Calculated properties

crystal & space group & system & experiment & functional & remark & result \\
\hline
CuTe & Fm$\bar{3}$m & - & - & PBE+D3(BJ) & - & N(E) within ~0.2 eV of E$_F$ 0.504 states/eV per atom; average Fermi velocity 9.572 10⁵ m/s \\
gamma-LiAlO$_2$ & - & (001) surface plane, film thickness 6.3 Å & - & PBE+D3 & - & electron affinity (EA) 2.56 eV \\
Pt$_3$SeS$_5$ & P3m1 & neutral $\mathrm{S_{Se}}$ center, 36-atom supercell, elemental reference states & - & optB88-vdW & doubtful: it includes the strain energy of another functional's geometry & defect formation energy -0.43 eV \\
MgSn2O3 & P21/m & (010) surface, 4.0 Å film & - & DFT (PBE) & - & mean nearest-neighbor separation 2.084 Å; slab thickness d between the centres of the outermost atoms 2.378 Å; minimum nearest-neighbour distance 2.037 Å \\
CdZnPF & P$\bar{6}$m2 & - & - & DFT (r2SCAN) & - & N(E) within ~0.2 eV of E$_F$ 0.046 states/eV per atom \\
MoReS$_4$ & C2/m & 2D form, 1 layer thick & - & PBE+D3(BJ) & - & N(E) within ~0.2 eV of E$_F$ 0.511 states/eV per atom \\
TiVGeSi$_3$ & C2 & (100) surface plane, film thickness 4.2 Å & - & DFT (PBE) & - & N(E) within ~0.2 eV of E$_F$ 0.510 states/eV per atom \\
NiP2O6 & P-31m & (11-20) surface, 9.0 Å film & - & DFT (r2SCAN) & not the ground state; doubtful: it includes the strain energy of another functional's geometry & specific surface energy 1.43 J m⁻² \\
Co$_4$NiPt$_3$B$_4$ & Amm2 & - & - & DFT (PBE) & doubtful: it includes the strain energy of another functional's geometry & ΔH$_f$ -0.11 eV atom⁻¹ \\
ilmenite-type LiNbO$_3$ & R$\bar{3}$ & - & LiNbO3 (R3c): shear modulus = 68 GPa, Young's modulus = 170 GPa & DFT (PBEsol) & - & modulus of rigidity (Hill average) 39.88 GPa; Young's modulus (Voigt–Reuss–Hill average) 104.0 GPa; second-order elastic constant C$_{11}$ 219.7 GPa; second-order elastic constant C$_{12}$ 108.1 GPa; second-order elastic constant C$_{13}$ 20.89 GPa; second-order elastic constant C$_{33}$ 125.4 GPa \\
Fe4Ni & Fmmm & (010) surface, 8.0 Å film & - & EAM (force field) & - & specific surface energy 1.61 J m⁻² \\
ScSbSeTe$_2$ & Cm & 2D form, 2 layers thick & - & optB88-vdW & doubtful & electron affinity (EA) 4.83 eV \\
ordered W$_{0.5}$Mo$_{0.5}$O$_3$ & Pm & neutral $\mathrm{Va_{O}}$ center (site 1 of 6), 32 atoms per supercell & - & rVV10 & - & greatest distance moved by any host atom 0.464 Å \\
Pt2Si & P-62m & (10-10) surface, 11.2 Å film & Pt2Si (I4/mmm): work function = 5.6 eV (approximate mid-value of reported values) & DFT (PBEsol) & - & electron work function 5.20 eV \\
LaYAl$_2$O$_6$ & R32 & - & - & TPSS & - & computed maximum gap around the Fermi energy 4.689 eV; computed ε(lowest unoccupied) − ε(highest occupied) 4.689 eV \\
ordered In$_{0.5}$Al$_{0.5}$P$_{0.5}$Sb$_{0.5}$ & P3m1 & - & - & DFT (PBE) & - & volume per atom 28.2 Å³/atom \\